First-principles data

- PdSn$_2$ (F$\bar{4}$3m), neutral vacancy on the Pd sublattice, Pd-rich chemical potentials: DFT (r2SCAN) formation energy 0.2 eV
- CaPd2As2 (Pccn): DFT (r2SCAN) volume 19 Å³ per atom
- TlBi$_5$B$_{10}$O$_{24}$ (P$\bar{1}$): HSE06+D3 calculated band gap 3.2 eV
- ScZr$_2$Ni$_2$ (0001) surface (R$\bar{3}$), spin polarization neglected: DFT (r2SCAN) surface energy 1.6 J/m²
- Ca(BF$_4$)$_2$ (calcium tetrafluoroborate) (I$\bar{4}$m2): PBE0 calculated band gap 11.7 eV
- normal spinel magnesium orthotitanate: DFT (PBEsol) formation energy -3.0 eV per atom; vs experimental value: formation enthalpy -2163.3 kJ/mol (298 K)
- Mg$_2$SbBr$_4$ (R$\bar{3}$m): vdW-DF3-opt2 density 4.13 g/cm³, energy above competing phases 29 meV/atom
- Pt$_8$Ge (I4/mmm): DFT (r2SCAN) density 19.82 g/cm³, energy above competing phases 52 meV/atom, cohesive energy 5.57 eV/atom, states at Fermi level 1.09 per eV per atom
- NaAuIn$_3$Pb (Cmcm), compare: mixture: LDA against the same mixture relaxed again energy in LDA above the mixture of its competing phases 7 meV per atom
- BaSr$_3$In$_2$O$_6$Cl$_2$ (P2$_1$): r2SCAN+rVV10 calculated band gap 2.9 eV
- YBiO$_4$ (11$\bar{1}$) surface (P2/c): DFT (r2SCAN) surface energy 0.9 J/m²
- MgHf$_3$B$_8$ (20$\bar{2}$1) surface (P6/mmm): DFT (r2SCAN) work function 4.2 eV